An O atom (neighbours Ga at 2.04 Å (which has 5 O), In at 2.15 Å (6 O), In at 2.18 Å (6 O), In at 2.22 Å (6 O)) in amorphous InGaO_x (In/Ga = 3/1) (pristine, quenched model 5, 1 eV broadening, energies calibrated against the measured ZnO peak) was studied in r2SCAN with a full core hole (remark: such values missed their lab check; a learned potential made the glass), where its oxygen K-edge XAS onset (0.25 Mb cross-section threshold) equals 531.81 eV, its centre of gravity of the oxygen K-edge X-ray absorption spectrum over 528–548 eV equals 538.52 eV, its O K-edge XAS peak position (1st of 3 peaks) equals 533.6 eV, its O K-edge XAS peak position (peak 2 of 3) equals 537.5 eV and its E_peak (O K-edge absorption, peak 3 of 3) equals 539.9 eV.
Within r2SCAN with half a core hole, an O atom (neighbours Zn at 1.99 Å (which has 5 O), Zn at 2.00 Å (4 O), Zn at 2.01 Å (4 O), Zn at 2.03 Å (4 O)) in amorphous InZnO_x (In/Zn = 1/5) (pristine, quenched model 3, 1 eV broadening, energies calibrated against the measured ZnO peak) (remark: such values missed their lab check; a learned potential made the glass) is found to have an oxygen K-edge XAS onset (0.25 Mb cross-section threshold) of 531.89 eV, a centre of gravity of the oxygen K-edge X-ray absorption spectrum over 528–548 eV of 538.59 eV, an O K-edge XAS peak position (1st of 2 peaks) of 536.7 eV and an O K-edge XAS peak position (peak 2 of 2) of 544.5 eV.
Within r2SCAN with half a core hole, an O atom (neighbours Ga at 1.83 Å (which has 4 O), Ga at 1.85 Å (4 O), Zn at 2.36 Å (5 O)) in amorphous In-Ga-Zn oxide (In:Ga:Zn = 1:3:6) (defect-free, quenched sample 5, 1 eV broadening, energy scale calibrated to ZnO's measured peak) (remark: such values missed their lab check; a learned potential made the glass) is found to have an oxygen K-edge XAS onset (0.25 Mb cross-section threshold) of 532.04 eV, a centre of gravity of the oxygen K-edge X-ray absorption spectrum over 528–548 eV of 538.59 eV, an O K-edge XAS peak position (1st of 4 peaks) of 535.2 eV, an O K-edge XAS peak position (peak 2 of 4) of 536.4 eV, an E_peak (O K-edge absorption, peak 3 of 4) of 541.2 eV and an O K-edge XAS peak position (4th of 4 peaks) of 544.5 eV.
Within LAK with a full core hole on r2SCAN geometries, an O atom (neighbours Ga at 1.82 Å (which has 4 O), Zn at 1.96 Å (4 O), In at 2.12 Å (6 O)) in amorphous phase of In-Ga-Zn-O with 2:1:3 cation stoichiometry (pristine, quenched model 7, 1 eV broadening, energies calibrated against the measured ZnO peak) (remark: such values missed their lab check; a learned potential made the glass) is found to have an oxygen K-edge XAS onset (0.25 Mb cross-section threshold) of 531.81 eV, a centre of gravity of the oxygen K-edge X-ray absorption spectrum over 528–548 eV of 538.67 eV, an O K-edge XAS peak position (1st of 4 peaks) of 533.7 eV, an O K-edge XAS peak position (peak 2 of 4) of 537.5 eV, an E_peak (O K-edge absorption, peak 3 of 4) of 540.9 eV and an O K-edge XAS peak position (4th of 4 peaks) of 546.3 eV.
Within r2SCAN with half a core hole, an O atom (neighbours Zn at 2.02 Å (which has 4 O), Ga at 2.07 Å (5 O), Zn at 2.10 Å (4 O), In at 2.21 Å (5 O); 3.83 Å from the defect) at an O vacancy (charge +2; the missing O was bonded to 4 Zn; nearest metals Zn at 2.0 Å, Zn at 2.1 Å, Zn at 2.1 Å, Zn at 2.3 Å and Ga at 3.3 Å) in amorphous In-Ga-Zn oxide (In:Ga:Zn = 5:1:6) (1 eV broadening, energy scale calibrated to ZnO's measured peak) (remark: such values missed their lab check; a learned potential made the glass) is found to have an oxygen K-edge XAS onset (0.25 Mb cross-section threshold) of 530.93 eV, a centre of gravity of the oxygen K-edge X-ray absorption spectrum over 528–548 eV of 538.57 eV, an O K-edge XAS peak position (1st of 4 peaks) of 531.9 eV, an O K-edge XAS peak position (peak 2 of 4) of 534.2 eV, an E_peak (O K-edge absorption, peak 3 of 4) of 535.6 eV and an O K-edge XAS peak position (4th of 4 peaks) of 541.0 eV.
An O atom (neighbours Zn at 1.94 Å (which has 4 O), In at 2.09 Å (6 O), In at 2.27 Å (6 O), In at 2.30 Å (6 O)) in amorphous InZnO_x (In/Zn = 2/1) (pristine, quenched model 3, 1 eV broadening, energies calibrated against the measured ZnO peak) was studied in r2SCAN with half a core hole (remark: such values missed their lab check; a learned potential made the glass), where its oxygen K-edge XAS onset (0.25 Mb cross-section threshold) equals 531.38 eV, its centre of gravity of the oxygen K-edge X-ray absorption spectrum over 528–548 eV equals 538.41 eV, its O K-edge XAS peak position (1st of 4 peaks) equals 533.3 eV, its O K-edge XAS peak position (peak 2 of 4) equals 536.9 eV, its E_peak (O K-edge absorption, peak 3 of 4) equals 540.8 eV and its O K-edge XAS peak position (4th of 4 peaks) equals 544.7 eV.
An O atom (neighbours In at 2.06 Å (which has 5 O), In at 2.10 Å (5 O), In at 2.18 Å (5 O)) in amorphous InZnO_x (In/Zn = 5/1) (pristine, quenched model 2, 1 eV broadening, energies calibrated against the measured ZnO peak) was studied in r2SCAN with half a core hole (remark: such values missed their lab check; a learned potential made the glass), where its oxygen K-edge XAS onset (0.25 Mb cross-section threshold) equals 530.75 eV, its centre of gravity of the oxygen K-edge X-ray absorption spectrum over 528–548 eV equals 538.70 eV, its O K-edge XAS peak position (1st of 3 peaks) equals 532.4 eV, its O K-edge XAS peak position (peak 2 of 3) equals 538.7 eV and its E_peak (O K-edge absorption, peak 3 of 3) equals 542.5 eV.
An O atom (neighbours Ga at 1.83 Å (which has 5 O), Ga at 1.85 Å (4 O), Zn at 1.99 Å (4 O)) in amorphous Ga-Zn oxide (Ga:Zn = 2:1) (defect-free, quenched sample 4, 1 eV broadening, energy scale calibrated to ZnO's measured peak) was studied in r2SCAN with half a core hole (remark: such values missed their lab check; a learned potential made the glass), where its oxygen K-edge XAS onset (0.25 Mb cross-section threshold) equals 532.34 eV, its centre of gravity of the oxygen K-edge X-ray absorption spectrum over 528–548 eV equals 539.55 eV, its O K-edge XAS peak position (1st of 3 peaks) equals 534.3 eV, its O K-edge XAS peak position (peak 2 of 3) equals 539.3 eV and its E_peak (O K-edge absorption, peak 3 of 3) equals 545.0 eV.
Within r2SCAN with half a core hole, an O atom (of a hydroxyl; neighbours Zn at 2.01 Å (which has 4 O), Ga at 2.03 Å (5 O), Zn at 2.12 Å (4 O); H at 0.992 Å; 0.99 Å from the defect) at interstitial H (charge +1; as a hydroxyl; nearest metals Ga at 2.4 Å, Zn at 2.4 Å, Zn at 2.6 Å, In at 2.6 Å and In at 2.7 Å) in amorphous phase of In-Ga-Zn-O with 3:2:1 cation stoichiometry (broadening width 1 eV, energies corrected to reproduce the experimental peak in ZnO) (remark: such values missed their lab check; a learned potential made the glass) is found to have an oxygen K-edge XAS onset (0.25 Mb cross-section threshold) of 533.65 eV, a centre of gravity of the oxygen K-edge X-ray absorption spectrum over 528–548 eV of 540.67 eV, an O K-edge XAS peak position (1st of 2 peaks) of 537.0 eV and an O K-edge XAS peak position (peak 2 of 2) of 541.0 eV.
Within r2SCAN with a full core hole, an O atom (neighbours Ga at 1.82 Å (which has 5 O), Zn at 1.91 Å (4 O), In at 2.10 Å (6 O)) in amorphous phase of In-Ga-Zn-O with 1:1:4 cation stoichiometry (pristine, quenched model 6, 1 eV broadening, energies calibrated against the measured ZnO peak) (remark: such values missed their lab check; a learned potential made the glass) is found to have an oxygen K-edge XAS onset (0.25 Mb cross-section threshold) of 532.10 eV, a centre of gravity of the oxygen K-edge X-ray absorption spectrum over 528–548 eV of 538.74 eV, an O K-edge XAS peak position (1st of 3 peaks) of 533.9 eV, an O K-edge XAS peak position (peak 2 of 3) of 537.6 eV and an E_peak (O K-edge absorption, peak 3 of 3) of 544.1 eV.
Within LAK with a full core hole on r2SCAN geometries, an O atom (neighbours Ga at 1.82 Å (which has 4 O), Ga at 1.87 Å (4 O), Zn at 2.01 Å (5 O)) in amorphous phase of In-Ga-Zn-O with 2:1:2 cation stoichiometry (pristine, quenched model 5, 1 eV broadening, energies calibrated against the measured ZnO peak) (remark: such values missed their lab check; a learned potential made the glass) is found to have an oxygen K-edge XAS onset (0.25 Mb cross-section threshold) of 532.63 eV, a centre of gravity of the oxygen K-edge X-ray absorption spectrum over 528–548 eV of 538.66 eV, an O K-edge XAS peak position (1st of 3 peaks) of 535.1 eV, an O K-edge XAS peak position (peak 2 of 3) of 543.0 eV and an E_peak (O K-edge absorption, peak 3 of 3) of 544.7 eV.
An O atom (neighbours Ga at 1.87 Å (which has 4 O), Ga at 1.97 Å (4 O), In at 2.27 Å (5 O), In at 2.47 Å (6 O); 1.48 Å from the defect) at an O vacancy (charge +2; the missing O was bonded to 3 Ga; nearest metals Ga at 1.6 Å, Ga at 2.0 Å, Ga at 2.1 Å, In at 2.9 Å and Ga at 3.6 Å) in amorphous InGaO_x (In/Ga = 1/5) (broadening width 1 eV, energies corrected to reproduce the experimental peak in ZnO) was studied in r2SCAN with half a core hole (remark: such values missed their lab check; a learned potential made the glass), where its oxygen K-edge XAS onset (0.25 Mb cross-section threshold) equals 532.45 eV, its centre of gravity of the oxygen K-edge X-ray absorption spectrum over 528–548 eV equals 538.71 eV, its O K-edge XAS peak position (1st of 2 peaks) equals 534.4 eV and its O K-edge XAS peak position (peak 2 of 2) equals 541.7 eV.